Computed values

Formula	Case	Theory	Remark	Reaction energy per molecule (from the uncoated surface and the gas, negative if favourable) [eV]	Reaction energy per area (from the uncoated surface and the gas, negative if favourable) [eV/nm²]
hydroxylated α-quartz SiO2(0001) (9.7 geminal silanols/nm²)	ordered monolayer of the aminosilane C14H16F17NSi (O-H* + R-SiMe2(NMe2) → O-SiMe2R* + HNMe2, R = 1H,1H,2H,2H-perfluorodecyl), 1.95 molecules per square nanometre, with 2 in the computational cell	rev-vdW-DF2	not checked against measurements	-1.11	-2.2